Formula	Case	Theory	Remark	Result
Mg and Hf co-doped wurtzite GaN (16.7% and 16.7% of cation sites, respectively)	(0001) epitaxial film, biaxial strain of 0%, alloy modelled by one Ga32Mg8Hf8N48 SQS, spatially uniform P reversal passing through hexagonal BN-like layers	HSE06 on r²SCAN+rVV10 geometries	-	calculated band gap (at the transition state) 2.73 eV
bilayer PbBr2 in the CdI2 structure, parallel, AbC AbC stacked	site order: bottom to top, uppercase = anion	DFT-LDA	not checked against measurements	calculated band gap 2.36 eV
antipolar orthorhombic (Pbca) Hf0.5Zr0.5O2 with Zn on 3.12% of the cation sites and compensating vacancies on 1.56% of the O sites	clamped to the polar phase's (001) plane at +2% biaxial strain, in its own lowest orientation, one quasi-random Zr16Hf15ZnO63 cell	HSE06 on r²SCAN+rVV10 geometries	not checked against measurements	calculated band gap (counting any defect levels) 5.32 eV
rutile TiO2 with 2 Ga for Ti and 1 W for Ti in 16 formula units	lowest arrangement found, stress-free, space group Fmm2	DD-PBE0 on r²SCAN+rVV10 geometries	not checked against measurements	calculated band gap 3.14 eV